Computed values

Formula; Symmetry; Method; Remark; Result
MoRu3Si2; P4/mmm; r2SCAN; -; "elastic constant C33 464.0 GPa; elastic constant C44 118.0 GPa; Poisson's ratio (Hill average) 0.297; longitudinal speed of sound in a polycrystal 7.004 km/s; transverse speed of sound in a polycrystal 3.763 km/s; elastic Debye temperature 530.7 K"
rhombohedral RbFeF6; R-3m, no. 166; PBEsol; -; "elastic constant C33 36.14 GPa; elastic constant C44 3.72 GPa; largest spin moment on one atom 2.354 μB; Poisson's ratio (Hill average) 0.317"
trigonal CaSn2S3; P-3m1, no. 164; HSE06; -; "elastic constant C33 94.34 GPa; elastic constant C44 46.32 GPa; Poisson's ratio (Hill average) 0.259; longitudinal speed of sound in a polycrystal 4.976 km/s; transverse speed of sound in a polycrystal 2.838 km/s; elastic Debye temperature 323.5 K"
tetragonal Ti4NbMoNi2; P4/mmm, no. 123; PBEsol; -; "elastic constant C33 254.1 GPa; elastic constant C44 54.65 GPa; Poisson's ratio (Hill average) 0.352; longitudinal speed of sound in a polycrystal 5.774 km/s; transverse speed of sound in a polycrystal 2.756 km/s; elastic Debye temperature 378.1 K"
tetragonal TaAg6Sb; P4/mmm, no. 123; HSE06; doubtful: it relaxed to a cell whose proportions differ from the given one's by over 8%; "elastic constant C33 101.3 GPa; elastic constant C44 44.31 GPa; Poisson's ratio (Hill average) 0.417; longitudinal speed of sound in a polycrystal 3.415 km/s; transverse speed of sound in a polycrystal 1.291 km/s; elastic Debye temperature 165.0 K"
tetragonal KBe4As3; P4/mmm, no. 123; PBEsol; -; "elastic constant C33 71.81 GPa; elastic constant C44 21.78 GPa; Poisson's ratio (Hill average) 0.240; longitudinal speed of sound in a polycrystal 4.923 km/s; transverse speed of sound in a polycrystal 2.881 km/s; elastic Debye temperature 369.4 K"
tetragonal Mg4LaGa3; P4/mmm, no. 123; PBEsol; -; "elastic constant C33 99.69 GPa; elastic constant C44 39.79 GPa; Poisson's ratio (Hill average) 0.226; longitudinal speed of sound in a polycrystal 4.923 km/s; transverse speed of sound in a polycrystal 2.928 km/s; elastic Debye temperature 343.7 K"
trigonal Ag2SrO2; P-3m1, no. 164; PBEsol; -; "elastic constant C33 118.0 GPa; elastic constant C44 36.85 GPa; Poisson's ratio (Hill average) 0.365; longitudinal speed of sound in a polycrystal 4.356 km/s; transverse speed of sound in a polycrystal 2.007 km/s; elastic Debye temperature 270.4 K"
MgIr2Sn2; P-3m1; HSE06; -; "elastic constant C33 310.5 GPa; elastic constant C44 57.24 GPa; Poisson's ratio (Hill average) 0.316; longitudinal speed of sound in a polycrystal 4.415 km/s; transverse speed of sound in a polycrystal 2.291 km/s; elastic Debye temperature 287.9 K"
tetragonal MoIr3Al2; P4/mmm, no. 123; r2SCAN; -; "elastic constant C33 426.2 GPa; elastic constant C44 185.4 GPa; Poisson's ratio (Hill average) 0.255; longitudinal speed of sound in a polycrystal 5.864 km/s; transverse speed of sound in a polycrystal 3.361 km/s; elastic Debye temperature 462.5 K"
BaWO4; I41/amd; PBEsol; -; "elastic constant C33 139.1 GPa; elastic constant C44 14.48 GPa; Poisson's ratio (Hill average) 0.378; longitudinal speed of sound in a polycrystal 3.728 km/s; transverse speed of sound in a polycrystal 1.649 km/s; elastic Debye temperature 207.9 K"
MgZrTe2; P63/mmc; SOGGA11; -; "elastic constant C33 114.3 GPa; elastic constant C44 45.61 GPa; Poisson's ratio (Hill average) 0.289; longitudinal speed of sound in a polycrystal 4.314 km/s; transverse speed of sound in a polycrystal 2.348 km/s; elastic Debye temperature 265.7 K"